Calculated properties

According to DFT (r2SCAN), the (010) face of strontium calcium titanium oxide SrCaTi2O6 (Pmc2_1) (terminated by 2 O over O) has an outer atoms move out from slab middle (O) of -0.26 Å.
According to r²SCAN+rVV10, KPrS4Si(001) surface (P2_1) (terminated by K over S) has an outer atoms move out from slab middle (K) of -0.21 Å.
According to r²SCAN+rVV10, the (010) face of calcium tin arsenide Ca5Sn2As6 (Pbam) (terminated by Ca over As) has an outer atoms move out from slab middle (Ca) of -0.04 Å.
According to DFT (r2SCAN), Chevrel-phase Mo6Se8Y(11-20) surface (terminated by half a layer of Se over half a layer of Se and Mo) has an outer atoms move out from slab middle (Se) of 0.05 Å.
According to DFT (r2SCAN), the (10-10) face of magnesium rhenium hydride Mg3ReH7 (P6_3/mmc) (terminated by Mg2H3 over 4 H) has an outer atoms move out from slab middle (Mg) of -0.32 Å and an outer atoms move out from slab middle (H) of 0.11 Å.
According to DFT (r2SCAN), Ni2O5Zn(20-1) surface (C2/m) (terminated by O over Ni) has an outer atoms move out from slab middle (O) of -0.05 Å.
At the DFT (r2SCAN) level, GeO5SnSr(130) surface (C2/c) (terminated by 2 O over O) shows an outer atoms move out from slab middle (O) of -0.24 Å.
At the DFT (r2SCAN) level, B3Be2KO7(001) surface (C2/c) (terminated by O over Be) shows an outer atoms move out from slab middle (O) of -0.19 Å.
According to DFT (r2SCAN), the (10-14) face of lanthanum nickel silicide LaNi2Si (R-3m) (terminated by Ni over LaSi) has an outer atoms move out from slab middle (Ni) of -0.34 Å.
At the DFT (r2SCAN) level, CaCuLaSSe2(010) surface (Cmcm) (terminated by Ca over 2 Se) shows an outer atoms move out from slab middle (Ca) of -0.75 Å.
According to DFT (r2SCAN), the (011) surface of Pd(SeO3)2 (P21/c) (ending in O over Se and O) has an outer atoms move out from slab middle (O) of -0.04 Å.
According to r²SCAN+rVV10, the (110) face of Sr-Zn-Bi compound Sr2ZnBi2 (Ibam) (terminated by Sr over Bi) has an outer atoms move out from slab middle (Sr) of -0.22 Å.
At the DFT (r2SCAN) level, the (110) surface of high-pressure clinoenstatite (MgSiO3) (C2/c) (ending in O over Mg) shows an outer atoms move out from slab middle (O) of 0.04 Å.
At the DFT (r2SCAN) level, the (10-10) face of Ti-Sn compound Ti2Sn (P6_3/mmc) (terminated by half a layer of Ti over TiSn) shows an outer atoms move out from slab middle (Ti) of -0.43 Å.
According to DFT (r2SCAN), the (010) face of sodium vanadium oxide Na5VO5 (Pbcm) (terminated by O over O and 3 Na) has an outer atoms move out from slab middle (O) of -0.05 Å.
At the DFT (r2SCAN) level, the (110) face of titanium gallium carbide Ti8GaC4 (I4/m) (terminated by half a layer of Ga over Ti) shows an outer atoms move out from slab middle (Ga) of -0.46 Å.